DFT results

DFT-PBEsol gives the band of the Si-O stretch of OH bonded to Si (mixed with the motion of the slab's own bonds; the lower in wavenumber of 2 such; 2 modes per cell) at the reacting site after the step O-H* + SiMe3(OMe) → O-SiMe2(OMe)* + CH4 on α-cristobalite SiO₂(101) with a single-silanol density of 4.9 nm⁻² (1.6 nm² cell) (remark: not checked against measurements; the product may have lower forms) an I_IR per cell (E ⊥ surface) of 230 km/mol.